Calculated properties

We ran optB88-vdW on La2GaAlSi4 (space group Amm2) (remark: doubtful: it includes the strain energy of another functional's geometry) and found that its ΔH_mix relative to La₂GaAl₅ (Amm2) and La₂GaSi₅ (Amm2) is -2.798 meV per atom.